{"compound": "cubic Ag1 Pd2 Sb1 (110)", "space_group": "Fm-3m, No. 225", "system": "film thickness 9.1 Å", "method": "r2SCAN+SOC", "work function [eV]": 4.6}
{"compound": "rhombohedral Hf1 N4 Sc4 (10-11)", "space_group": "R-3m, No. 166", "system": "film thickness 5.5 Å", "method": "GGA-PBEsol", "work function [eV]": 3.4}
{"compound": "Mo2 S6 Ta1", "system": "neutral vacant sulfur site (next to 2 Mo and 1 Ta) in a sheet, 27-atom host supercell", "method": "HISS", "work function [eV]": 6.0}
{"compound": "orthorhombic P2 Pd7 Sn1 (110)", "space_group": "Fmmm, No. 69", "system": "film thickness 5.9 Å", "method": "AM05", "work function [eV]": 4.4}